Simulation summary

Within PBEsol+D3(BJ), Mg4S2SeTe (Amm2, orthorhombic) is found to have a softest optical mode frequency at q = 0 (negative if unstable) of 38.44 cm^-1.
Within HSE06+D3(BJ), ordered EuGa0.5Al0.5 (R3m, rhombohedral) is found to have a theoretical energy gap of 0.00 eV.
delta-AuSn (P63/mmc) (+3% uniaxial strain along [1-100]) was studied in DFT-r2SCAN, where its lattice parameter c equals 5.572 angstrom, its density equals 11.34 g/cc, its average nearest-neighbour interatomic distance equals 2.835 angstrom, its distance from Au to its farthest first-shell neighbor equals 2.894 angstrom and its mean transverse strain ε_trans equals -1.125 %. In experiments on unstrained AuSn (NiAs type, P63/mmc), a = 4.32, c = 5.53 Å. In experiments on unstrained AuSn (δ, NiAs type, P63/mmc), the density is 11.74 g/cm³.
Within PET-OMat-S (machine-learned potential), Lu3ScB8 (P6/mmm, hexagonal) is found to have a bulk modulus B of 170 GPa.
ZrAuGe2 (P4/mmm, tetragonal) was studied in DFT (LDA) (remark: doubtful), where its mean magnitude of the group velocity on the Fermi surface equals 5.968 10⁵ m/s.
MgCdZn4Se2Te4 (C222, orthorhombic) was studied in DFT-PBEsol (remark: doubtful), where its ε(0) equals 10.9.
Within DFT-r2SCAN, Sr2ZnGa3 (Cm, monoclinic) is found to have a near-Fermi-level density of states (DOS, window half-width ≈ 0.2 eV) of 0.325 states/eV per atom.
CaTe (P63/mmc, hexagonal) (+1.5% uniaxial strain along [1-100]) was studied in PET-OMat-S+D3(BJ) (machine-learned potential), where its energy relative to the unstrained structure equals 1.141 meV per atom and its σ (uniaxial, tension positive) equals 0.767 GPa.
Within PET-OMat-S (machine-learned potential), Ti2Ni (I4/mmm, tetragonal) is found to have a formation energy per atom of -0.31 eV per atom. In the lab, Ti2Ni (Fd-3m) shows a formation enthalpy of -83.68 kJ/mol (298 K).
CaYAgZn (F-43m, cubic) was studied in vdW-DF-C09 (remark: doubtful), where its mean magnitude of the group velocity on the Fermi surface equals 4.530 10⁵ m/s.
TaPt2Se4Te2 (C2/m, monoclinic) was studied in rVV10, where its density equals 8.357 g/cc, its average nearest-neighbour interatomic distance equals 2.650 angstrom, its a-axis length equals 6.699 angstrom, its unit cell dimension b equals 11.37 angstrom, its lattice parameter c equals 5.987 angstrom and its conventional unit-cell parameter β equals 95.25 deg.
VCoGe (P63/mmc, hexagonal) (-1.6% biaxial strain in the (0001) plane) was studied in AM05, where its theoretical energy gap equals 0.00 eV.
Within PET-OMat-S+D3(BJ) (machine-learned potential), HfZrNiS4 (Cm) (+1% biaxial strain in the (001) plane) (remark: without LO-TO splitting) is found to have a highest optical phonon frequency at Γ of 390 cm^-1.
HgTe (F-43m, cubic) (at 4 GPa) was studied in DFT-r2SCAN, where its a-axis length equals 6.402 angstrom, its density equals 8.307 g/cc, its average nearest-neighbour interatomic distance equals 2.772 angstrom, its min. Hg–1NN distance equals 2.772 angstrom, its distance from Hg to its farthest first-shell neighbor equals 2.772 angstrom and its volumetric change equals -7.800 %. Experimentally, HgTe (F-43m) at ambient pressure has a density of 8.17 g/cm³. Experimentally, HgTe (zinc-blende, F-43m) at ambient pressure has a = 6.461 Å.
Within r2SCAN+D3(BJ), Sn7GeAs8Se8 (P2) (at 1 GPa) (remark: without LO-TO splitting) is found to have a highest optical phonon frequency at Γ of 290 cm^-1.
Within DFT-HSE06, CaCu2SiSe4 (I-42m, tetragonal) is found to have a theoretical minimum direct band gap of 2.455 eV.
Sc3SbBi2 (P-3m1, trigonal) (on the lattice of Y3SbBi2) was studied in HSE03+SOC, where its near-Fermi-level density of states (DOS, window half-width ≈ 0.2 eV) equals 0.161 states/eV per atom.
Within optB86b-vdW, Ge6SiC (R3m, rhombohedral) (-1% uniaxial strain along [0001]) is found to have a near-Fermi-level density of states (DOS, window half-width ≈ 0.2 eV) of 0.069 states/eV per atom.
Within DFT-HSE06, infinite-layer CaFeO2 (P4/mmm, tetragonal) is found to have a net magnetic moment μ of 1.00 μB/atom.
Within DFT-HSE06, CdHg5S2Se4 (P1, triclinic) (-1% biaxial strain in the (001) plane) is found to have a theoretical minimum direct band gap of 0.253 eV.
Sc3As2S (Immm, orthorhombic) (-1% biaxial strain in the (100) plane) was studied in DFT-PBEsol (remark: without LO-TO splitting), where its highest optical phonon frequency at Γ equals 298 cm^-1.
Li2CdI4 (C2/m) was studied in DFT-PBEsol, where its direction-averaged hole mass mh (harmonic mean) equals 0.991 m_e, its arithmetic mean of the Voigt and Reuss shear moduli equals 5.90 GPa, its VRH-averaged elastic modulus E equals 15.72 GPa, its polycrystalline Poisson's ratio ν (Hill average) equals 0.331 and its longitudinal wave speed cL in a polycrystal equals 2.256 km s⁻¹.
Nb2W3Ta4 (P-3m1) was studied in SevenNet-0 (machine-learned potential) (remark: without LO-TO splitting), where its highest optical phonon frequency at Γ equals 170 cm^-1.
Within mBEEF, TaMoCN (Pmn21, orthorhombic) (on the lattice of TaNbCN) is found to have a near-Fermi-level density of states (DOS, window half-width ≈ 0.2 eV) of 0.424 states/eV per atom.